Calculations on the (101̄0) Hf₆PtP₂ surface (P6̄2m, No. 189) (film thickness 12.7 Å) with MS-B86bl yield a N(E) within ~0.2 eV of E_F of 0.869 states/eV per atom.
With r2SCAN meta-GGA, we obtain for Ba₂CuAg₃O₄ (C2/m, No. 12) a ρ_calc of 6.684 g cm⁻³, an average nearest-neighbour interatomic distance of 2.097 Å, a lattice parameter a of 11.91 Å, a b of 5.928 Å, a cell length c of 5.735 Å and an angle β between the conventional lattice vectors a and c of 117.1 deg.
With r2SCAN+D3(BJ), we obtain for aluminum on the tin site (AlSn) in ZrSnS₂Se₂ (P3̄m1, No. 164) (1/4 substitution) (remark: doubtful) a ΔE_sub of -0.67 eV.
Calculations on a neutral missing selenium atom (VSe) (next to 2 Ba and 4 Ca) in ordered Ba₀.₇₅Ca₀.₂₅Se (P4/mmm, No. 123) (32 atoms per supercell, pure elements as reference) with r2SCAN meta-GGA yield a ΔE_f of 4.81 eV.